- Er3Nb2B10 (space group P6/mmm): PBE formation energy from the elements -0.8 eV atom⁻¹